{"compound": "V₄FeCoO₁₂", "space_group": "P1, no. 1", "method": "DFT-HSE06", "calculated bandgap energy [eV]": 1.80}
{"compound": "TaPb₂Tl₃S₆", "space_group": "C2/m, no. 12", "method": "DFT-HSE06", "calculated bandgap energy [eV]": 1.59}
{"compound": "FeZnGd₂O₆", "space_group": "R3̄, no. 148", "method": "DFT-HSE06", "calculated bandgap energy [eV]": 0.00}
{"compound": "IrTl₂LiCl₆", "space_group": "P3̄m1, no. 164", "method": "DFT-HSE06", "calculated bandgap energy [eV]": 3.24}
{"compound": "TlRbSiTe₂S", "space_group": "C2/m, no. 12", "method": "DFT-HSE06", "calculated bandgap energy [eV]": 2.23}
{"compound": "C₁₆H₂₂Ce₂O₁₄P₄", "space_group": "P1̄, no. 2", "method": "DFT-HSE06", "calculated bandgap energy [eV]": 3.83}
{"compound": "MnNpSe3", "space_group": "Cmcm", "method": "DFT-r2SCAN", "calculated bandgap energy [eV]": 0.00}
{"compound": "CdYb₂Se₄", "space_group": "Fd3̄m, no. 227", "method": "DFT-HSE06", "calculated bandgap energy [eV]": 1.44}
{"compound": "CoZnBiO₅", "space_group": "P2₁/c, no. 14", "method": "r²SCAN+U", "calculated bandgap energy [eV]": 0.89}
{"compound": "rock-salt YN", "space_group": "Fm-3m", "method": "GW (G0W0 from r²SCAN)", "calculated bandgap energy [eV]": 1.12, "experiment": "band gap = 1.5 eV"}
{"compound": "Mn₂La₃Si₂N₃", "space_group": "I4/mmm, no. 139", "method": "DFT-r2SCAN", "calculated bandgap energy [eV]": 0.00}
{"compound": "NpRb₂O₅", "space_group": "P4/mmm, no. 123", "method": "DFT-r2SCAN", "calculated bandgap energy [eV]": 0.00}
{"compound": "Au2BiSb3", "space_group": "R-3", "method": "DFT-HSE06", "calculated bandgap energy [eV]": 0.00}
{"compound": "Os₂RaF₁₂", "space_group": "P1̄, no. 2", "method": "r²SCAN+rVV10", "calculated bandgap energy [eV]": 2.14}
{"compound": "AlTa₂Ti", "space_group": "P4/mmm, no. 123", "method": "DFT-r2SCAN", "calculated bandgap energy [eV]": 0.00}
{"compound": "Cs3LaPu2Te6", "space_group": "C2/m", "method": "DFT-HSE06", "calculated bandgap energy [eV]": 2.12}
{"compound": "IrCsTeO₆", "space_group": "Imma, no. 74", "method": "DFT-HSE06", "calculated bandgap energy [eV]": 1.28}
{"compound": "AlSr₂H₇", "space_group": "C2/c, no. 15", "method": "DFT-HSE06", "calculated bandgap energy [eV]": 4.10}
{"compound": "MoU₃Rb₂O₁₂", "space_group": "C2/m, no. 12", "method": "DFT-HSE06", "calculated bandgap energy [eV]": 1.23}
{"compound": "α-Li₂O", "method": "DFT-HSE06", "calculated bandgap energy [eV]": 6.65, "experiment": "band gap = 8.0 eV (single crystal)"}
{"compound": "RuBr₂Cl₂", "space_group": "Cmmm, no. 65", "method": "DFT-HSE06", "calculated bandgap energy [eV]": 1.78}
{"compound": "MnLaO₄", "space_group": "I4₁/amd, no. 141", "method": "DFT-HSE06", "calculated bandgap energy [eV]": 3.10}
{"compound": "CoSrSeO₆", "space_group": "C2, no. 5", "method": "r²SCAN+U", "calculated bandgap energy [eV]": 1.61}
{"compound": "Ba6RhP2Br3", "space_group": "C2/m", "method": "r²SCAN+rVV10", "calculated bandgap energy [eV]": 1.78}
{"compound": "Co₃Lu", "space_group": "R3̄m, no. 166", "method": "DFT-HSE06", "calculated bandgap energy [eV]": 0.00}
{"compound": "Rh₂Ni₃Se₈", "space_group": "C2/m, no. 12", "method": "DFT-HSE06", "calculated bandgap energy [eV]": 0.00}
{"compound": "NpTl₃Ge₂Se₆", "space_group": "C2/m, no. 12", "method": "DFT-HSE06", "calculated bandgap energy [eV]": 0.00}
{"compound": "V3O3(PO4)", "space_group": "R3m", "method": "DFT-HSE06", "calculated bandgap energy [eV]": 2.80}
{"compound": "SnPu₂Na₃S₆", "space_group": "C2/m, no. 12", "method": "DFT-HSE06", "calculated bandgap energy [eV]": 0.00}
{"compound": "LaAsS", "space_group": "Pnma, no. 62", "method": "DFT-HSE06", "calculated bandgap energy [eV]": 0.63}
{"compound": "Ga₃Cu₃Te₄Se₂", "space_group": "Cc, no. 9", "method": "DFT-HSE06", "calculated bandgap energy [eV]": 1.12}
{"compound": "In₂YTlO₆", "space_group": "R3, no. 146", "method": "DFT-HSE06", "calculated bandgap energy [eV]": 2.60}